{"compound": "D022-TiGa₃", "method": "r2SCAN meta-GGA", "magnetic moment per atom [Bohr magnetons per atom]": 0.00}